Calculated properties

With r2SCAN, we obtain for MnFe14Ga in Cmmm a magnitude of e²qQ/h at the Ga site of 4.23 MHz and a Ga NQR frequency ν_NQR (highest line) of 2.15 MHz. Calculations on the 119Sn Mössbauer spectrum of SrAgGaSn2 in I-4m2 with r2SCAN yield a Sn Mössbauer isomer shift with respect to CaSnO3 or SnO2 of 1.94 mm/s, a Mössbauer quadrupole splitting of tin of 0.97 mm/s, a Vzz(Sn) of -11.7 ×10²¹ V/m² and an EFG asymmetry (Sn) of 0.08.